Computed values

C8H15F6N2P (space group P2_1/m, #11) by r²SCAN+rVV10 -> mean Bader basin volume V_Bader of C 9.3 Å3, mean Bader basin volume V_Bader of H 6.1 Å3, mean Bader basin volume V_Bader of P 2.1 Å3, mean Bader basin volume V_Bader of N 11.0 Å3, mean Bader basin volume V_Bader of F 14.6 Å3
Tl4GeSe4 (space group C2/c) by r²SCAN+rVV10 -> nearest-neighbour bond length d(Ge–Se) 2.36 Å, nearest-neighbour bond length d(Tl–Se) 3.02 Å
ZrTaAl4 (space group F-43m, #216) by r2SCAN -> number of 4d electrons per zirconium atom in filled states 3.3, occupied Zr 4d band centre relative to EF -2.29 eV, number of 5d electrons per tantalum atom in filled states 4.2, occupied Ta 5d band centre relative to EF -2.14 eV, number of 3p electrons per aluminum atom in filled states 2.3, occupied Al 3p band centre relative to EF -4.43 eV
Ra2Os7O18 (space group P-1) by r2SCAN -> volume per atom 12 Å^3/atom
C16H32Cl2Ga2N2O2 (space group P-1, #2) by HSE06 -> theoretical Eg^dir 4.00 eV, theoretical fundamental gap including spin–orbit effects 3.89 eV
Ba2UTiTe7 (space group Pnma, #62) by r²SCAN+rVV10 -> Vzz(Ti) -3.45 ×10²¹ V/m², titanium electric field gradient (EFG) asymmetry parameter 0.21, Ti quadrupolar coupling magnitude 20.6 MHz, maximum titanium nuclear quadrupole resonance (NQR) frequency 4.40 MHz
Ac2Be2SiO7 (space group P-42_1m, #113) by r²SCAN shifted to the HSE06 gap -> n(0) 1.81, high-frequency dielectric constant 3.28, real refractive index (589 nm) 1.83, Δn(λ → ∞) 0.021, birefringence (λ = 589 nm) 0.022, νd 64
Rb2KPuF6 (space group P21/c) by r2SCAN -> ΔHf -3.4 eV atom⁻¹